Simulation summary

crystal, symmetry, system, theory, "shortest B–C bond length at the defect (96-site supercell, single k-point) [Å]"
4H-SiC, P6_3mc, "complex of a boron dopant on a silicon site and a gallium dopant on a silicon site, 4H structure, charge state -1, defect point group C1", PBEsol at r2SCAN's lattice, 1.687